First-principles data

PdPtSi2 (Pmc2_1, no. 26), +1.5% uniaxial strain along [010]
functional: DFT (PBE)
density of states within about 0.2 eV of the Fermi level: 0.258 states/eV per atom
energy relative to the unstrained cell: 1.666 meV/atom
uniaxial stress, positive in tension: 2.418 GPa